First-principles data

## tetragonal TaNiIrGa intermetallic [I-4m2, no. 119]
r2SCAN results
dNN(Ni–Ga): 2.67 angstrom
dNN(Ta–Ir): 2.67 angstrom
dNN(Ta–Ni): 2.67 angstrom

## ScHf3Pt2 [Pmc21]
r2SCAN results
dNN(Hf–Pt): 2.66 angstrom
dNN(Sc–Pt): 2.72 angstrom

## cubic vanadium gallium nitride V3GaN [Pm-3m, no. 221]
r2SCAN results
dNN(V–N): 1.98 angstrom
dNN(V–Ga): 2.80 angstrom

## orthorhombic AgAl2 intermetallic [Pmmn, no. 59]
r2SCAN results
dNN(Ag–Al): 2.75 angstrom
shortest Al–Al distance: 2.77 angstrom

## monoclinic BiPoO4 [Cc, no. 9]
r2SCAN results
dNN(Po–O): 2.03 angstrom
dNN(Bi–O): 2.19 angstrom

## monoclinic ScPdAu6 intermetallic [C2/m, no. 12]
r2SCAN results
shortest Au–Au distance: 2.88 angstrom
dNN(Pd–Au): 2.88 angstrom
dNN(Sc–Au): 2.89 angstrom

## RbTlAgF6 [C2]
r2SCAN results
dNN(Ag–F): 2.11 angstrom
dNN(Tl–F): 2.11 angstrom
dNN(Rb–F): 2.81 angstrom

## orthorhombic scandium zirconium nickel silicide Sc2ZrNi4Si4 [Immm, no. 71]
r2SCAN results
dNN(Ni–Si): 2.34 angstrom
dNN(Sc–Si): 2.73 angstrom
dNN(Zr–Si): 2.74 angstrom

## KSrCoCl5 [C2/c]
r²SCAN+U+rVV10 results
dNN(Co–Cl): 2.28 angstrom
dNN(Sr–Cl): 2.77 angstrom
dNN(K–Cl): 3.00 angstrom

## Ba7Ca3 [Amm2]
r2SCAN results
shortest Ba–Ba distance: 4.12 angstrom
dNN(Ba–Ca): 4.12 angstrom
shortest Ca–Ca distance: 4.13 angstrom

## rhombohedral Bi2Ti3(PO4)6 [R3, no. 146]
r2SCAN results
dNN(P–O): 1.50 angstrom
dNN(Ti–O): 1.84 angstrom
dNN(Bi–O): 2.12 angstrom

## cubic HfZrFeRh intermetallic [F-43m, no. 216]
r2SCAN results
dNN(Hf–Rh): 2.80 angstrom
dNN(Zr–Fe): 2.80 angstrom

## triclinic C20H28N4NiO14 [P-1, no. 2]
r²SCAN+rVV10 results
dNN(H–O): 0.98 angstrom
dNN(N–H): 1.02 angstrom
dNN(H–C): 1.08 angstrom
dNN(C–O): 1.25 angstrom
dNN(N–C): 1.33 angstrom
shortest C–C distance: 1.36 angstrom

## hexagonal scandium copper silicide ScCuSi [P-62m, no. 189]
r2SCAN results
dNN(Cu–Si): 2.47 angstrom
dNN(Sc–Si): 2.73 angstrom

## monoclinic K2CuP4O12 [Cc, no. 9]
r²SCAN+U results
dNN(P–O): 1.47 angstrom
dNN(Cu–O): 1.95 angstrom
dNN(K–O): 2.64 angstrom

## LaNi8P5 [Pmmn]
r2SCAN results
dNN(Ni–P): 2.15 angstrom
dNN(La–P): 3.07 angstrom